Crystal & Symmetry & experimental value & Theory & Remark & Result \\
\hline
triclinic Cs1 Cu1 O8 S2 & P-1, no. 2 & - & r²SCAN & - & O 2p PDOS per atom integrated over occupied states 4.8; occupied O 2p band centre relative to the VBM -2.83 eV \\
orthorhombic Au5 Ca6 Sb1 & Immm, no. 71 & - & r²SCAN & - & Fermi-level density of states 0.44 per eV per atom \\
monoclinic Cl2 Sn3 Te2 & C2/m, no. 12 & - & HSE06 & - & calculated minimum direct energy gap 1.08 eV; calculated SOC-corrected band gap 0.29 eV; calculated lowest direct energy gap with spin–orbit effects 0.96 eV \\
tetragonal In1 Ru3 V2 & P4/mmm, no. 123 & - & r²SCAN & - & V 3d PDOS per atom integrated over occupied states 3.7; barycentre of the filled part of the V 3d band referenced to the Fermi energy -3.02 eV; Ru 4d PDOS per atom integrated over occupied states 7.4; barycentre of the filled part of the Ru 4d band referenced to the Fermi energy -3.26 eV; In 5s PDOS per atom integrated over occupied states 1.0; barycentre of the filled part of the In 5s band referenced to the Fermi energy -7.11 eV \\
monoclinic Cl5 Mn1 Sr1 & C2/c, no. 15 & - & r2SCAN+U+rVV10 & - & effective electron mass at 5° to the [10−1] direction 13 m₀; electron effective mass along the b axis 21 m₀ \\
Zr5O2 & C2/c & - & r²SCAN & metallic, and in good metals electrons carry most of the heat & electronic thermal conductivity κ_e at 300 K estimated using the Wiedemann-Franz law 9.2 W/(m K); B/G ratio 1.92; v_l 6.14 km s⁻¹; shear wave velocity 3.41 km s⁻¹; average sound velocity 3.80 km s⁻¹; θ_D 439 K; glass limit of κ_lat 1.1 W/(m K) \\
tetragonal Mg1 Pd9 Zr2 & P4/mmm, no. 123 & - & r²SCAN & - & real part of the dielectric constant at a wavelength of 633 nm 19; imaginary part of the dielectric function at 633 nm 40 \\
monoclinic Ag1 O7 P2 Sc1 & P2₁/c, no. 14 & - & HSE06 & - & calculated band-gap energy 5.30 eV \\
monoclinic K2 Pa1 Se6 Y2 & C2/m, no. 12 & - & r2SCAN+rVV10 & - & conduction-band density-of-states effective mass 2.3 m₀; N_c at 300 K 8.7e+19 cm⁻³; splitting between the lowest CB and the next like-spin CB 0.01 eV; energy separation to the opposite-spin conduction band minimum 0.10 eV; valence band DOS mass 14 m₀; valence-band effective DOS at 300 K 1.3e+21 cm⁻³ \\
tetragonal Sc4 Ti1 Zn5 & P4/mmm, no. 123 & - & r²SCAN & - & average QTAIM atomic volume of Sc 12.2 Å³; average QTAIM atomic volume of Ti 13.0 Å³; average QTAIM atomic volume of Zn 23.3 Å³ \\
monoclinic Nd3 O8 Se2 Ti3 & P2₁/m, no. 11 & - & r2SCAN+U & - & mean net atomic charge of Nd from Bader analysis 2.12 e; mean net atomic charge of Ti from Bader analysis 2.23 e; mean net atomic charge of O from Bader analysis -1.31 e; mean net atomic charge of Se from Bader analysis -1.29 e \\
triclinic C₂₂H₁₆AgN₂O₈S₈ & P-1, no. 2 & - & r2SCAN+rVV10 & - & Fermi-level density of states 0.058 per eV per atom \\
tetragonal Au3 Ca2 & P4/mbm, no. 127 & - & r²SCAN & - & formation energy -0.78 eV per atom \\
orthorhombic Co6 Zn5 Zr1 & Cmmm, no. 65 & - & r²SCAN & - & electric field gradient V_zz at Zr -2.46 ×10²¹ V/m²; EFG asymmetry (Zr) 0.22; Zr quadrupolar coupling magnitude 10.5 MHz; highest Zr NQR frequency 3.11 MHz \\
monoclinic Cl6 In1 V1 Zn1 & C2, no. 5 & - & r2SCAN+U+rVV10 & - & calculated band-gap energy 0.64 eV \\
cubic Ag1 Ca1 La1 Zn1 & F-43m, no. 216 & - & r²SCAN & - & wavelength of the reflectance dip 420 nm; reflectance at the local minimum of the reflection spectrum 34 % \\
Zn2SiO4 & Pnma & Zn2SiO4 (willemite, R-3): band gap = 5.4 eV & HSE06 & - & calculated band-gap energy 4.68 eV \\
monoclinic Co3 Mn3 O16 Sn2 & Cm, no. 8 & - & HSE06 & - & calculated band-gap energy 2.70 eV \\
monoclinic B2 La1 Li1 O6 Rb2 & P2₁/c, no. 14 & - & r²SCAN & - & average QTAIM atomic volume of Rb 25.3 Å³; average QTAIM atomic volume of Li 2.9 Å³; average QTAIM atomic volume of La 18.5 Å³; average QTAIM atomic volume of B 1.7 Å³; average QTAIM atomic volume of O 17.4 Å³ \\
tetragonal Pd2 Pt1 Ta1 & I4/mmm, no. 139 & - & r²SCAN & - & shear elastic modulus 97.8 GPa; E 259 GPa; ν 0.33; volumetric mass density 15.9 g/cc; bulk modulus 247 GPa; A_U 0.71 \\
Ac2Al3Si & Pmm2 & - & r²SCAN & - & Si 3p PDOS per atom integrated over occupied states 3.0; barycentre of the filled part of the Si 3p band referenced to the Fermi energy -2.86 eV \\
orthorhombic Ga2 Hf1 Pt2 & Pmmn, no. 59 & - & r²SCAN & - & average interband dielectric loss factor ε″ over the 800–2500 nm band 30 \\
orthorhombic Ag1 S1 Sr1 Te2 Y1 & Cmcm, no. 63 & - & r2SCAN+rVV10 & - & NN Ag–S separation 2.57 Å; NN Ag–Te separation 2.76 Å; NN Y–S separation 2.86 Å; NN Sr–S separation 3.08 Å \\
triclinic Cs1 Se3 Sn1 & P-1, no. 2 & - & r2SCAN+rVV10 & - & m_e* (18° from [001]) 0.30 m₀; m_e* (12° from [100]) 0.97 m₀; electron effective mass at 12° from the normal to the ac plane 1.7 m₀ \\